Calculated properties

An O atom (bonded to 1 In and 2 Zn; 2.84 Å from the defect) at interstitial H (charge -1; as H on metal; nearest metals Zn at 1.7 Å, In at 1.9 Å, In at 3.4 Å, Zn at 3.5 Å and Ga at 3.5 Å) in underdense amorphous InGaZnO4 of density 4.75 g/cm³ was studied in r²SCAN (remark: such values missed their lab check; a learned potential made the glass; usually not the lowest form at this charge; includes a lasting rearrangement of the glass), where its quadrupole coupling C_Q of ¹⁷O equals 4.21 MHz and its field-gradient asymmetry η equals 0.33.